Simulation summary

We ran TASK on r2SCAN geometries on 4H-SiC (P63mc) with Mn on 1.56% of the Si sites (7.6×10²⁰ cm⁻³) (periodic array of neutral dopants, site beside 4 C (quasi-cubic), at the undoped r2SCAN lattice, site symmetry 3m, no spin-orbit coupling) (remark: not checked against measurements; another form is close in energy, and other methods may prefer it) and found that its net magnetisation per impurity atom is 3 Bohr magnetons, its magnetic moment of the manganese atom is 3.26 Bohr magnetons and its magnetic moment on the atoms neighboring Mn is -0.40 Bohr magnetons.

When an O atom (bonded to 1 Ga and 2 Zn; 2.44 Å from the defect) at an O vacancy holding one H (charge -1; as H on metal; the missing O was bonded to 3 Ga and 1 Zn; nearest metals Ga at 1.5 Å, Ga at 1.8 Å, Zn at 2.2 Å, Ga at 2.4 Å and Zn at 3.4 Å) in amorphous InGaZnO_x (In/Ga/Zn molar ratio 1/4/1) is calculated with r²SCAN (remark: such values missed their lab check; a learned potential made the glass; it may ionize in a larger cell; metals trap two of the electrons, and in HSE06 such forms are almost never as stable as charge +1), the NQCC C_Q for ¹⁷O is 5.32 MHz and the η$_{Q}$ is 0.31.

We ran r²SCAN on Ca_Al at an (a+c)-type threading mixed dislocation in AlN (P6$_{3}$mc, #186) (1/3⟨11-23⟩(1$\bar{1}$00) slip system, dislocation line along [0001], lowest-energy core configuration found, 1 defect per 10.0 Å of dislocation length) and found that its shortest bond length of Ca at the dislocation core in the -1 charge state is 2.30 angstrom, its Löwdin Q(Ca), core site, charge state -1 is 1.82 e, its distance from the dislocation core center to the most stable site, q = -1 is 3.6 angstrom and its Voronoi excess volume, before segregation, of its most favourable core site at charge -1 is 15.1 %.

When a scandium atom occupying an aluminum lattice site in Al$_{3}$Ru$_{2}$ (I4/mmm, #139) (lowest-energy inequivalent site) is calculated with r²SCAN, the partial charge on scandium from Bader analysis is 1.53 e, the magnetic moment on the Sc atom is 0 Bohr magnetons, the relaxation volume ΔV$_{rel}$ is 6.6 Å3, the shortest scandium-ruthenium distance is 2.71 angstrom and the shortest scandium-aluminum distance is 2.81 angstrom.

We ran PBEsol + Boltzmann transport on MoB (I41/amd) (remark: the same calculation in r2SCAN missed its lab check) and found that its electron-phonon resistivity at 295 K along [100] is 11.8 μΩ·cm, its phonon-limited electrical resistivity along c at 295 K is 15.7 μΩ·cm and its average electrical resistivity over crystal directions at 295 K, phonon scattering only is 12.9 μΩ·cm.

When a pair made of an aluminum atom occupying a titanium lattice site and a gallium atom occupying a titanium lattice site in rutile TiO$_{2}$ (P4$_{2}$/mnm, #136) (charge state -1, total spin 1/2, approximate point group C1) is calculated with r2SCAN on HSE06 geometries (remark: this charge is never the stable one), the total net spin on aluminum atoms is -0.01 electrons, the total net spin on gallium atoms is -0.01 electrons, the total net spin on oxygen atoms is 1.06 electrons and the total net spin on titanium atoms is -0.05 electrons.

When a C atom (in C3H7O; bonded to H, O and 2 C) of the adsorbed product of the step Ti(OiPr)4 → Ti(OiPr)3* + OiPr* on bare wurtzite ZnO(10-10) (coverage 0.75 per nm²) is calculated with HSE06 ΔSCF on r2SCAN+rVV10 geometries (remark: its lab check passed, but had no case like this; the product may have lower forms), the C 1s binding energy (referenced to the vacuum level of the adsorbate-free surface, calibrated to one measured line) is 290.92 eV.

When Zn at the Σ9 (114)[1$\bar{1}$0] symmetric tilt grain boundary in fcc Ir (replacing Ir, 3.19 solute atoms per nm²) is calculated with PBEsol + Landauer transport (remark: the same calculation in r2SCAN missed its lab check on pure metals' clean boundaries; a lower structure may exist; may not be converged), the additional specific resistance due to the solute is 0.090 fΩ m², the areal resistance is 0.633 fΩ m², the average electron reflection coefficient is 56.6 % and the area-normalized Landauer conductance is 0.8949 ×10¹⁵ S/m².